Calculated properties

Crystal & Symmetry & System & Theory & Result & experiment \\
\hline
NiLa$_6$Ge$_2$S$_{14}$ & P3, trigonal & calculated at 300 K & DFT (r2SCAN) & lattice thermal conductivity 1.6 W/(m K); isotopically pure lattice thermal conductivity 1.6 W/(m K); lattice thermal conductivity in 100 nm grains 1.1 W/(m K); lattice thermal diffusivity 0.97 mm²/s; isochoric heat capacity 1.62 MJ/(m³ K); heat capacity weighted anharmonic linewidth percent of frequency 2.4 & - \\
BaGeB$_2$Se$_6$ & P1, triclinic & calculated at 600 K & DFT (r2SCAN) & lattice thermal conductivity (a) 1.1 W/(m K); lattice thermal conductivity (b) 0.94 W/(m K); lattice thermal conductivity (c) 0.92 W/(m K) & - \\
InBiCa$_2$O$_6$ & P2$_1$/c, monoclinic & calculated at 300 K & DFT (r2SCAN) & lattice thermal conductivity 2.8 W/(m K); isotopically pure lattice thermal conductivity 2.8 W/(m K); lattice thermal conductivity in 100 nm grains 2.1 W/(m K); lattice thermal diffusivity 1.1 mm²/s; isochoric heat capacity 2.56 MJ/(m³ K); heat capacity weighted anharmonic linewidth percent of frequency 4.4 & - \\
KBe$_2$BO$_3$F$_2$ & R32, rhombohedral & calculated at 300 K & DFT (r2SCAN) & lattice thermal conductivity (a) 4.2 W/(m K); lattice thermal conductivity (b) 4.2 W/(m K); lattice thermal conductivity (c) 1.1 W/(m K) & thermal conductivity = 2.5 W/(m K) (single crystal) \\